| Crystal | Space group | Case | Method | Remark | Result | observed |
|---|---|---|---|---|---|---|
| zinc blende cadmium selenide | - | +2.25% strain along [111], no Poisson relaxation | HSE | - | theoretical band gap 1.4 eV | unstrained CdSe (sphalerite, F-43m): band gap = 1.7 eV (300 K, direct) |
| C₄H₆N₆O₃ | C2/c | - | rVV10 | doubtful | hole effective mass m_h* harmonically averaged over directions 4.382 m0 | - |
| Ta₂WTe₃S₃ | Cm | - | r2SCAN+D3(BJ) | - | average volume per atom 23 A^3/atom | - |
| C₁₂H₁₈Cd₂Cl₄N₆Te₂ | P-1 | - | rVV10 | - | Voigt–Reuss–Hill shear modulus 4.92 GPa; E_VRH 13.26 GPa; Poisson's ratio (Hill) 0.347 | - |
| calcium cobalt germanide CaCoGe | P4/nmm | at 6 gigapascals | GGA-PBEsol | - | average volume per atom 17 A^3/atom | - |
| BaSbTe₂F | C2/m | - | HSE06+D3(BJ) | - | average volume per atom 29 A^3/atom | - |
| In₄AlPAs₄ | Imm2 | - | vdW-DF2 | - | formation energy per atom -0.3 eV/atom | - |
| intermetallic Co₂Pd₂Ni₃ | Cm | - | HISS | - | theoretical band gap 0.0 eV | - |
| WCu4 | I4/m | - | HSE | doubtful: it includes the strain energy of another functional's geometry | formation energy per atom 0.5 eV/atom | - |
| lead zinc oxide PbZn₂O₃ | Immm | - | DSH | - | theoretical smallest valence-to-conduction band gap at the same k-point 3.306 eV | - |
| Ti₂TeSe | P-6m2 | in the Zr₂TeSe lattice | r²SCAN | - | D(E) averaged from about 0.2 eV below to about 0.2 eV above E_F 0.697 states/eV per atom; average Fermi velocity 2.112 10⁵ m/s | - |
| rubidium protactinium fluoride RbPaF₆ | Cmme | - | r²SCAN | doubtful: it includes the strain energy of another functional's geometry | formation energy per atom -3.8 eV/atom | - |
| PbMgYTaO₆ | F-43m | - | sX-LDA | - | theoretical band gap 4.2 eV | - |
| rubidium sodium zinc fluoride Rb₂NaZnF₆ | I4/mmm | in the K₂NaZnF₆ lattice | HSE | - | D(E) averaged from about 0.2 eV below to about 0.2 eV above E_F 0.609 states/eV per atom | - |
| vanadium ruthenium silicide V₅RuSi₂ | P-4m2 | - | PET-OMat-S (machine-learned potential) | - | formation energy per atom -0.5 eV/atom | - |
| beryllium arsenide BeAs₂ | C2/c | biaxially strained by +0.8% in the (001) plane | r²SCAN | - | theoretical band gap 0.6 eV | - |
| intermetallic TiW₂Cu | P4mm | - | EAM (force field) | doubtful: it relaxed to a cell whose proportions differ from the given one's by over 8% | Voigt–Reuss–Hill shear modulus 87.40 GPa; E_VRH 226.6 GPa; single-crystal elastic constant C11 300.7 GPa; single-crystal elastic constant C12 136.3 GPa; single-crystal elastic constant C13 145.5 GPa; single-crystal elastic constant C33 224.9 GPa | - |
| tantalum molybdenum carbide Ta₄Mo₂C₃ | P3m1 | - | r²SCAN | - | bulk modulus B 274 GPa | - |
| SnPbGe₄Si₁₀ | Amm2 | under biaxial strain of +1.5% in the (010) plane, other dimensions fixed | PET-OMAD-S (machine-learned potential) | - | E_strained − E_unstrained 5.145 meV atom⁻¹; avg. in-plane stress (+ = tension) 2.408 GPa | - |
| intermetallic Au₃InBi | P3m1 | biaxially strained by +2% in the (0001) plane | GGA-PBEsol | doubtful | E_strained − E_unstrained 6.766 meV atom⁻¹ | - |
| C₄HN₅ | P2₁/c | [100] axis strained uniaxially by +0.5% | r2SCAN+D3(BJ) | - | conduction-band effective mass 2.57 m0 | - |
| bismuthinite (Bi2S3) | Pnma | at 4 GPa | r2SCAN+D3(BJ) | - | largest S–ligand distance in the first coordination shell 2.931 Å; relative volume variation -8.059 % | - |
| yttrium manganese carbide YMnC₂ | Cmcm | moments alternating up-down-up-down | GGA-PBEsol | - | magnetic moment 0.0 Bohr magnetons per atom | - |
| Y₄AuAsSe₂ | Imma | - | BEEF-vdW | doubtful: it includes the strain energy of another functional's geometry | formation energy per atom -1.4 eV/atom | - |